Computed values

- cadmium germanium arsenide, (110)-oriented slab, thickness t ≈ 8 Å (ordered-cell indices): HSEsol computed band gap 1.1 eV
- ε-Ti2N in P42/mnm, (001) surface, 6.1 Å film: DFT-r2SCAN computed band gap 0.0 eV